- (111)-oriented GaTi$_3$ surface (space group Pm$\bar{3}$m, No. 221), 6.9 Å film: HISS calculated bandgap energy 0.00 eV
- Y3PtAu2In3 (space group P-62m): HSE06 calculated bandgap energy 0.00 eV
- SnHf$_2$Se$_6$ (space group P$\bar{3}$1m, No. 162), nanosheet, 4 layers: rVV10 calculated bandgap energy 0.00 eV
- (100)-oriented CuSr$_2$O$_2$ClI surface (space group I4mm, No. 107), 4.0 Å film: HSE06 calculated bandgap energy 0.00 eV
- ZnAgZr$_4$ (space group P4/mmm, No. 123): HSE06 calculated bandgap energy 0.00 eV
- Ce2CoIr3B4C2 (space group C222): SG4 calculated bandgap energy 0.00 eV
- Bi$_2$Ba$_5$O$_2$ (space group C2/m, No. 12): DD-r²SCANH calculated bandgap energy 1.64 eV
- KICl2 (space group C2/c), (001) surface, 8.7 Å film: HSE06 calculated bandgap energy 3.67 eV
- Ta3Mo2 (space group I4/mmm), (110) surface, 6.8 Å film: PBEsol calculated bandgap energy 0.00 eV
- Mn$_4$NbTi (space group P$\bar{3}$m1, No. 164): HISS calculated bandgap energy 0.00 eV
- Bi$_2$Sb$_2$Ga$_2$Te$_9$ (space group C2/m, No. 12), nanosheet, 2 layers: rVV10 calculated bandgap energy 0.00 eV
- Zr2Ru3PdSi3 (space group Amm2), (110) surface, 7.1 Å film: HSE12 calculated bandgap energy 0.00 eV
- Na$_5$PO$_4$Te (space group P4/nmm, No. 129): HISS calculated bandgap energy 4.01 eV
- HfRhGe (space group P-62m), (10-10) surface, 5.7 Å film: r2SCAN calculated bandgap energy 0.00 eV
- Ta5Pd (space group P-1): HSE06 calculated bandgap energy 0.00 eV
- PtMg$_2$SrSi (space group I4mm, No. 107): r2SCAN calculated bandgap energy 0.00 eV